Calculated properties

Within HSE06, a Pb atom occupying a Hf lattice site in monoclinic HfO₂ (spin-polarized, total moment 0 μB at charge state 0 and 1 μB at charge state -1) (remark: one charge is never the lowest (negative U); such barriers missed their lab check, and real ones can be far lower) is found to have a Marcus capture barrier (electron capture at charge 0) of 0.30 eV.
Within DD-r²SCAN, Au on Si's site in diamond cubic Si (Fd-3m) (net spin 1 μB at charge 0 and 0 μB at charge -1) (remark: the spin is unsure; the carrier changes its orbital on the way; such barriers missed their lab check, and real ones can be far lower) is found to have a Marcus capture barrier (electron capture at charge 0) of 0.35 eV and a Marcus capture barrier (hole capture at charge -1) of 0.51 eV.